First-principles data

We ran MACE-MPA-0 (machine-learned potential) on TaNb3Se8 (R3m) (remark: doubtful: it includes the strain energy of another functional's geometry) and found that its alloy formation enthalpy from the R3m parent compounds TaSe2 and NbSe2 is -3.097 meV/atom. We ran HSE06 hybrid DFT on the (110) surface of Ga2GeSe (I-42d) (10.1 Å film) and found that its calculated E_gap is 1.28 eV. When substitutional S on the N site in tetragonal B5N4P (I-4, #82) (1-in-16 replacement) is calculated with DFT (PBEsol), the energy of substitution is 4.65 eV. We ran DFT-LDA on a neutral Ag vacancy (site 2 of 9) in Ag9Cu3Sn4 (Pm) (32-atom cell, from the pure elements) (remark: doubtful: it includes the strain energy of another functional's geometry) and found that its energy of formation is 0.66 eV. When the (001) surface plane of monoclinic Ti2TaNb8 (C2/m, #12) (t_film = 12.3 Å) is calculated with BEEF-vdW, the electronic DOS in a window of about ±0.2 eV centered on the Fermi energy is 1.504 states/eV per atom. We ran MS0 on the (110) surface plane of tetragonal PdNi2Al3 (P4/mmm, #123) (t_film = 8.2 Å) and found that its E_vac − E_F is 4.79 eV. We ran mTASK on the (11-20) surface plane of hexagonal BaAuO2 (P63/mmc, #194) (t_film = 10.5 Å) (remark: doubtful: a missing or small moment may come from starting with too little spin, or none) and found that its calculated E_gap is 0.00 eV. When neutral interstitial Cl in monoclinic manganese tetrachloride (P2/c, #13) (supercell size: 30 atoms, chemical potential limit: Cl-rich) is calculated with rVV10, the energy of formation is 0.84 eV. We ran Stillinger-Weber (force field) on monoclinic ordered Hg0.75Zn0.25S (Cm, #8) and found that its B_0 is 69 GPa. When La substituting for Th in Mg2Th (Fd-3m) (1 in 8) is calculated with HSEsol, the electronic DOS in a window of about ±0.4 eV centered on the Fermi energy is 0.778 states/eV per atom. When the (100) surface plane of tetragonal SrPdRuGe2 (I-4m2, #119) (t_film = 8.4 Å) is calculated with optB88-vdW, the electronic DOS in a window of about ±0.2 eV centered on the Fermi energy is 0.461 states/eV per atom. When Hf2AgS4 (Fd-3m) is calculated with DFT (PBEsol), the ν_H is 0.391. We ran r²SCAN+D3(BJ) on the (100) surface plane of tetragonal KCaAs (P4/nmm, #129) (t_film = 10.1 Å) and found that its calculated E_gap is 1.31 eV. We ran HSE06 hybrid DFT on tetragonal Y4Cu4O4Se3S (I4mm, #107) and found that its calculated E_gap is 2.45 eV. We ran DFT-LDA on the (110) surface of ZrCoNiSn (F-43m) (11.0 Å film) and found that its electronic DOS in a window of about ±0.2 eV centered on the Fermi energy is 0.783 states/eV per atom. We ran DFT (PBEsol) on the (10-10) surface plane of hexagonal UAu2 (P6/mmm, #191) (t_film = 16.6 Å) (remark: not the ground state) and found that its surface formation energy is 1.69 J/m².